Simulation summary

H6N4NiO4 [C2/m, #12], at a pressure of 4 GPa / rev-vdW-DF2 / calculated direct gap E_g,dir: 1.467 eV
BeCN2 [I-42d, #122], +1.5% biaxial strain parallel to (001) / PBE0 / calculated direct gap E_g,dir: 6.758 eV
MgO6Sc2Sn [P-6m2, #187] / HSE06 hybrid DFT / calculated direct gap E_g,dir: 2.656 eV
C2H4N2Se2 [P2_1/c, #14] / HISS+SOC / calculated direct gap E_g,dir: 3.031 eV / hole eff. mass (directional harmonic avg.): 1.309 m0